[PBEsol] Fe9Al7In5 (P1): mean distance from In to its 6 nearest neighbours = 2.674 Å
[HSE06] Cu3ScIn2O6 (C2/m): mean distance from In to its 6 nearest neighbours = 2.181 Å, mean distance from Sc to its 6 nearest neighbours = 2.131 Å
[r2SCAN] AlInV2O8 (C2/m): mean distance from In to its 6 nearest neighbours = 2.178 Å, mean distance from Al to its 6 nearest neighbours = 1.908 Å